{"formula": "aqueous half-reaction [Au(C2O4)(H2O)2]⁺ + 2 e⁻ ⇌ [Au(C2O4)(H2O)]⁻ + H2O", "case": "ligand, in any protonation state: oxalate", "xc": "ωB97M-V/SMD//B3LYP-D4 with no outer waters and a literature proton hydration energy", "remark": "this method missed its lab check; the method's mean absolute error on like measurements is 0.49 V", "standard reduction potential vs SHE [V]": 1.54}
{"formula": "the aqueous half-reaction [RuOF5]⁻ + 2 H⁺ + 2 e⁻ ⇌ [RuF5(H2O)]⁻", "xc": "ωB97M-V/C-PCM//B3LYP-D4 with no outer waters", "remark": "the same calculation in ωB97M-V/SMD missed its lab check; a closed shell was kept, though an open one is lower", "standard reduction potential vs SHE [V]": 1.85}
{"formula": "the aqueous half-reaction [NiCl3(H2O)3] + e⁻ ⇌ [NiCl3(H2O)3]⁻", "xc": "PBE0-D3(BJ)/SMD//B3LYP-D4 with no outer waters and a literature proton hydration energy", "remark": "the same calculation in ωB97M-V/SMD missed its lab check; the method's mean absolute error on like measurements is 0.38 V; spin-contaminated", "standard reduction potential vs SHE [V]": 1.94}
{"formula": "aqueous half-reaction [Ce(NH3)(H2O)8]⁴⁺ + e⁻ ⇌ [Ce(NH3)(H2O)8]³⁺", "xc": "PBE0-D3(BJ)/SMD//B3LYP-D4 with 12 explicit outer waters", "remark": "the method's mean absolute error on like measurements is 0.19 V", "standard reduction potential vs SHE [V]": 2.33}
{"formula": "aqueous half-reaction [RuF4(H2O)2]⁻ + e⁻ ⇌ [RuF4(H2O)2]²⁻", "xc": "PBE0-D3(BJ)/SMD//B3LYP-D4 with 12 explicit outer waters", "remark": "the method's mean absolute error on like measurements is 0.19 V", "standard reduction potential vs SHE [V]": -0.73}
{"formula": "aqueous half-reaction [SnF3(OH)(H2O)2] + 2 e⁻ ⇌ [SnF3(OH)]²⁻ + 2 H2O", "xc": "r2SCAN-D4/SMD//B3LYP-D4 with 12 explicit outer waters", "remark": "the method's mean absolute error on like measurements is 0.30 V", "standard reduction potential vs SHE [V]": -0.24}
{"formula": "aqueous half-reaction [RuO(H2O)5]²⁺ + H⁺ + e⁻ ⇌ [Ru(OH)(H2O)5]²⁺", "xc": "LC-ωPBE-D3(BJ)/SMD//B3LYP-D4 with no outer waters", "remark": "the same calculation in ωB97M-V/SMD missed its lab check; the method's mean absolute error on like measurements is 0.44 V", "standard reduction potential vs SHE [V]": 1.23}
{"formula": "the aqueous half-reaction [MoOF4(H2O)]⁻ + e⁻ ⇌ [MoF4(OH)2]²⁻", "xc": "r2SCAN-D4/SMD//B3LYP-D4 with no outer waters and a literature proton hydration energy", "remark": "the same calculation in ωB97M-V/SMD missed its lab check; the method's mean absolute error on like measurements is 0.26 V", "standard reduction potential vs SHE [V]": -1.14}
{"formula": "aqueous half-reaction [Cu(SO3)(H2O)3] + e⁻ ⇌ [Cu(SO3)(H2O)2]⁻ + H2O", "case": "ligand, in any protonation state: sulfite", "xc": "ωB97M-V/SMD//B3LYP-D4 with 12 explicit outer waters", "remark": "the method's mean absolute error on like measurements is 0.19 V", "standard reduction potential vs SHE [V]": 0.16}
{"formula": "aqueous half-reaction [Fe(NH2OH)(H2O)5]³⁺ + e⁻ ⇌ [Fe(NH2OH)(H2O)5]²⁺", "case": "ligand, in any protonation state: hydroxylamine", "xc": "r2SCAN-D4/SMD//B3LYP-D4 with no outer waters and a literature proton hydration energy", "remark": "the same calculation in ωB97M-V/SMD missed its lab check; the method's mean absolute error on like measurements is 0.26 V", "standard reduction potential vs SHE [V]": 0.75}
{"formula": "half-reaction [CoF2(H2O)4]⁺(aq) + e⁻ → [CoF2(H2O)4](aq)", "xc": "r2SCAN-D4/SMD//B3LYP-D4 with 12 explicit outer waters", "remark": "the method's mean absolute error on like measurements is 0.30 V", "standard reduction potential vs SHE [V]": 1.01}
{"formula": "aqueous half-reaction [CrCl(H2O)5]²⁺ + e⁻ ⇌ [CrCl(H2O)4]⁺ + H2O", "xc": "ωB97M-V/SMD//B3LYP-D4 with 12 explicit outer waters", "remark": "the method's mean absolute error on like measurements is 0.19 V", "standard reduction potential vs SHE [V]": -0.26}
{"formula": "the aqueous half-reaction [Ti(OH)(H2O)5]³⁺ + H⁺ + e⁻ ⇌ [Ti(H2O)6]³⁺", "xc": "r2SCAN-D4/SMD//B3LYP-D4 with 12 explicit outer waters", "remark": "the method's mean absolute error on like measurements is 0.30 V", "standard reduction potential vs SHE [V]": -0.25}
{"formula": "aqueous half-reaction [RuO4] + H2O + H⁺ + e⁻ ⇌ [RuO3(OH)(H2O)]", "xc": "PBE0-D3(BJ)/SMD//B3LYP-D4 with no outer waters", "remark": "the same calculation in ωB97M-V/SMD missed its lab check; the method's mean absolute error on like measurements is 0.38 V", "standard reduction potential vs SHE [V]": 0.91}
{"formula": "aqueous half-reaction [Au(H2O)4]³⁺ + 2 e⁻ ⇌ [Au(H2O)2]⁺ + 2 H2O", "xc": "ωB97M-V/SMD//B3LYP-D4 with 12 explicit outer waters", "remark": "the method's mean absolute error on like measurements is 0.19 V", "standard reduction potential vs SHE [V]": 1.46}
{"formula": "aqueous half-reaction [VO(OH)(H2O)4]²⁺ + e⁻ ⇌ [VO(OH)(H2O)4]⁺", "xc": "ωB97M-V/SMD//B3LYP-D4 with no outer waters and a literature proton hydration energy", "remark": "this method missed its lab check; the method's mean absolute error on like measurements is 0.49 V", "standard reduction potential vs SHE [V]": 1.91}